When a (110)-oriented surface of Rb$_2$PdF$_3$Br (space group Amm2, #38) (5.4 Å film) is calculated with PBEsol (remark: doubtful: the cells may differ in a second way, such as a distortion that only some of them made, so their differences needn't come from the stated change), the E$_{surf}$ is 0.2 J/m2.
We ran OFR2 on a (11$\bar{2}$0)-oriented surface of ordered Hg$_{0.2}$Zn$_{0.8}$S$_{0.6}$Te$_{0.4}$ (space group R3m, #160) (8.1 Å film) (remark: doubtful: it includes the strain energy of another functional's geometry) and found that its E$_{surf}$ is 0.2 J/m2.